am-SiO₂ with a surface OH concentration of 4.1 per nm², surface O atom (bonded to Si, and to Ga of the adsorbate; level with the adsorbate-free surface's top heavy atom; one of 2 alike) beside the adsorbed product of the step O-H* + O-GaEt2* → (O)2GaEt* + C2H6 (earlier: GaEt3 binds at O-H and loses Et as C2H6), coverage 0.69 per nm² by r²SCAN on r²SCAN+rVV10 geometries (remark: one small patch, and a learned potential made the glass; the surface is metastable, as it has a lower form; the product may have lower forms) => ground-state Bader charge of O -1.46 e, Bader charge on O in the core-hole state, including the charge of the hole -0.81 e, difference between the highest and lowest initial-state O 1s shifts of like atoms 0.14 eV